First-principles data

formula & case & functional & remark & non-dissociative adsorption energy (negative if bound) [eV] \\
\hline
a-HfO$_2$ with an OH site density of 6.7 sites/nm² & methoxo(methyl)bis(methylcyclopentadienyl)hafnium adsorbed on a full inhibitor layer of acetic acid (bound by AcOH + OH* → C2H3O2* + H2O; 6.7 per nm²), 1.19 nm² supercell & r²SCAN+rVV10 & not checked against measurements; one patch of a glass that a learned potential made & -0.88 \\
a-SiO$_2$ with an OH site density of 4.1 sites/nm² & bis(ethylcyclopentadienyl)ruthenium adsorbed on a full inhibitor layer of hexamethyldisilazane (bound by SiMe3(NHSiMe3) + H* → SiC3H9* + SiC3H11N; 2.8 per nm²), 1.45 nm² supercell & r²SCAN+rVV10 & not checked against measurements; one patch of a glass that a learned potential made; the slab has a lower form & -0.61 \\
non-crystalline Si$_3$N$_4$ with 4.3 surface NH$_2$ and 4.3 surface NH per square nanometer & GeCl4 adsorbed, 1.16 nm² supercell & ωB97M-V//r²SCAN+rVV10 & not checked against measurements; includes a surface proton's move; one patch of a glass that a learned potential made; the slab has a lower form & -1.13 \\
bare Mo(110) & bis(tert-butylimido)bis(dimethylamido)molybdenum adsorbed on a full inhibitor layer of trimethoxy(propyl)silane (bound by Si(nPr)(OMe)3 → SiC5H13O2* + CH2O* + ½ H2; 2.0 per nm²), less one molecule per cell,, 1.54 nm² cell & optB88-vdW//r²SCAN+rVV10 & not checked against measurements; it binds more strongly between the inhibitors & -1.45 \\
(0001)-oriented Ru with a (2×2) superstructure of hcp-bound O (one O per four surface Ru atoms) & MoO2Cl2 adsorbed, 1.01 nm² supercell & optB88-vdW//r²SCAN+rVV10 & not checked against measurements & -2.01 \\
bare tungsten(110) & Mo(CO)6 adsorbed on a full inhibitor layer of 1-hexyne (bound by BuCCH → C6H9* + ½ H2; 5.4 per nm²), less one molecule per cell,, 1.48 nm² supercell & rev-vdW-DF2//r²SCAN+rVV10 & not checked against measurements; its electronic state is in doubt & -0.34 \\
bare Cu(111) & AlCl3 adsorbed, 0.88 nm² cell & r²SCAN+rVV10 & - & -1.62 \\
a-TiO$_2$ with an OH site density of 4.1 sites/nm² & MoCl5 adsorbed on a full inhibitor layer of butylphosphonic acid (bound by BuPO3H2 + OH* → PC4H10O3* + H2O; 3.4 per nm²), 1.46 nm² supercell & optB88-vdW//r²SCAN+rVV10 & not checked against measurements; one patch of a glass that a learned potential made & -0.96 \\